tetragonal intermetallic PtCd2Zn (P4/mmm, tetragonal), -2% axial strain in the [001] direction by optB88-vdW => density of states within about 0.2 eV of the Fermi level 0.370 states/eV per atom, mean Fermi velocity 9.320 10⁵ m/s, uniaxial stress, positive in tension -3.029 GPa
ScTaO4 (Pc), +2% biaxial strain in the (010) plane, other dimensions held by PBE => calculated band gap 3.09 eV
monoclinic lanthanum cobalt ruthenium oxide (La2CoRuO6) (P2_1/c, monoclinic) by r²SCAN => largest spin moment on one atom 2.580 μB
orthorhombic intermetallic LaCoGa4 (Pmma, orthorhombic) by PBE => lattice constant a 7.622 Å, lattice constant b 4.095 Å, lattice constant c 7.038 Å
tetragonal intermetallic FePtNi6 (P4/mmm, tetragonal) by PBE => lattice constant a 3.606 Å, lattice constant c 7.174 Å, density 10.74 g/cm³, mean distance to the nearest neighbour 2.504 Å, shortest distance from Fe to its first shell of neighbours 2.489 Å, longest distance from Fe to its first shell of neighbours 2.550 Å
InAl2P3 (P3m1), +2% uniaxial strain along [1-100], other dimensions held by PBE => mean distance to the nearest neighbour 2.417 Å, shortest distance from Al to its first shell of neighbours 2.375 Å, longest distance from Al to its first shell of neighbours 2.457 Å
AgScSe2 (R-3m) by PBE => energy relative to the P4/mmm structure -102.5 meV/atom
rhombohedral V2CO (R-3m, rhombohedral) by WC => density of states at the Fermi level 0.513 states/eV per atom, mean Fermi velocity 4.247 10⁵ m/s
cubic intermetallic InAu2Sn (F-43m, cubic) by MACE-MPA-0 (machine-learned potential) => lowest optical phonon at the zone centre (negative if imaginary) 45.41 cm⁻¹
tetragonal barium titanium tin oxide (Ba2TiSnO6) (P4mm, tetragonal) by PET-OMAD-S (machine-learned potential) => volume 13.4 Å³/atom
tetragonal lithium bismuth lead oxide (LiBiPb2O6) (P4/mmm, tetragonal) by revPBE (remark: doubtful) => density of states within about 0.2 eV of the Fermi level 0.101 states/eV per atom
trigonal ZrSiC2 (P3m1, trigonal) by r²SCAN => lattice constant a 3.310 Å, lattice constant c 16.85 Å, density 4.465 g/cm³, mean distance to the nearest neighbour 1.985 Å, shortest distance from C to its first shell of neighbours 1.880 Å, longest distance from C to its first shell of neighbours 2.211 Å
spinel HgAl2Se4 by PET-OMAD-S (machine-learned potential) => shear modulus (Hill average) 30.21 GPa, Young's modulus (Hill average) 79.05 GPa, elastic constant C11 85.52 GPa, elastic constant C12 60.26 GPa, elastic constant C44 53.45 GPa, Poisson's ratio (Hill average) 0.308
Ni2Cu3Al (Pm), -2.4% biaxial strain in the (001) plane by PBE => volume 11.7 Å³/atom
18R-zinc(II) sulfide, +0.5% biaxial strain parallel to (0001) by PBE => lattice constant a 3.869 Å, lattice constant c 56.48 Å, density 3.979 g/cm³, mean distance to the nearest neighbour 2.361 Å, shortest distance from S to its first shell of neighbours 2.358 Å, longest distance from S to its first shell of neighbours 2.366 Å; vs observed: unstrained ZnS (21R, R3m): a = 3.82, c = 65.52 Å (hexagonal axes); unstrained ZnS (β, hexagonal 6mm, P63mc): density 4.1 g/cm³ (single crystal)
orthorhombic titanium molybdenum vanadium silicide (Ti2MoVSi4) (Pmmm, orthorhombic) by LDA => calculated band gap 0.00 eV
orthorhombic barium antimonide (BaSb2) (Cmmm, orthorhombic) by PBE => density 5.684 g/cm³, mean distance to the nearest neighbour 3.207 Å, lattice constant a 5.006 Å, lattice constant b 9.310 Å, lattice constant c 4.774 Å, shortest distance from Ba to another atom 3.757 Å
trigonal intermetallic Co2Pd (P-3m1, trigonal), -1.5% axial strain in the [0001] direction by PBEsol => density of states within about 0.2 eV of the Fermi level 0.886 states/eV per atom, mean Fermi velocity 3.639 10⁵ m/s, spin polarisation near the Fermi level -63.60 %, largest spin moment on one atom 1.789 μB
trigonal Mo3Si5C8 (P3m1, trigonal), -0.75% biaxial strain parallel to (0001) by PET-MAD-S 1.6 (machine-learned potential) => energy relative to the unstrained cell 1.673 meV/atom, mean in-plane stress, positive in tension -3.151 GPa
tetragonal lanthanum iron cobalt silicide (La2FeCoSi2) (P-4m2, tetragonal), -2.25% biaxial strain parallel to (001) by PBEsol (remark: doubtful: the average over energy may be far from the value at the Fermi level itself, and can even change the other way) => density of states within about 0.2 eV of the Fermi level 0.504 states/eV per atom
trigonal ordered AlP0.5As0.5 (P3m1, trigonal), -0.75% biaxial strain parallel to (0001) by r²SCAN => calculated smallest direct gap 2.580 eV
tetragonal chromium tantalate (I4_1md, tetragonal), +3% biaxial strain parallel to (001) by LDA+U => net magnetic moment 0.50 μB/atom
hexagonal aluminum diboride (P6/mmm, hexagonal), +1.5% biaxial strain parallel to (10-10) by WC => lowest optical phonon at the zone centre (negative if imaginary) 273.4 cm⁻¹
MgZnO2 (R-3m) by AM05 => volume 9.6 Å³/atom
trigonal ordered Ge0.8125Si0.1875 (P3m1, trigonal) by HSE06 => calculated band gap 0.75 eV
trigonal Ga4TeSe2S (P3m1, trigonal) by PBE+D3(BJ) => volume 25.1 Å³/atom
orthorhombic zirconium platinum silicide (ZrPtSi2) (Pmn2_1, orthorhombic) by PET-OMat-S (machine-learned potential) => bulk modulus 151 GPa
Ge5SiN8 (R-3m) by PET-MAD-S 1.6 (machine-learned potential) => formation energy -0.25 eV/atom
orthorhombic magnesium zinc sulfide (MgZn2S3) (Imm2, orthorhombic) by LDA => volume 19.7 Å³/atom
rhombohedral magnesium sulfide (MgS2) (R-3m, rhombohedral), starting from the C2/m structure by GW (G0W0 from PBE) => calculated band gap 2.33 eV
trigonal silver barium gallium fluoride (AgBaGaF6) (P312, trigonal) by PET-MAD-S 1.6 (machine-learned potential) => volume 17.0 Å³/atom
triclinic K2Li8TaNbO10 (P1, triclinic), -0.8% biaxial strain parallel to (010) by LDA => volume 10.2 Å³/atom